{"compound": "gaseous RuCpH(CO)2⁻", "system": "doublet, anion of: dicarbonyl(cyclopentadienyl)hydridoruthenium", "method": "ωB97X-D3(BJ)", "remark": "the ion is at best metastable", "smallest angle subtended at ruthenium by its carbon and hydrogen neighbours [deg]": 83, "∠(C–Ru–H)_max [deg]": 85, "Cp(centroid)–Ru–H [deg]": 124}